First-principles data

HCOO adsorbed on Ru(0001) precovered with 11.8 O per nm², 1.02 nm² cell
functional: rev-vdW-DF2
d(O_ads–Ru_surf), shortest: 2.09 angstrom
largest O-C bond length inside the adsorbate: 1.27 angstrom
d(C–H) in the adsorbate: 1.10 angstrom